| crystal | space group | theory | E<sub>form</sub> [eV atom⁻¹] |
|---|---|---|---|
| tetragonal YZrTaO<sub>6</sub> | P4<sub>2</sub>nm | SevenNet-l3i5 (machine-learned potential) | -3.22 |
| Mg2Zn2S2SeTe | Pm | vdW-DF3-opt1 | -0.99 |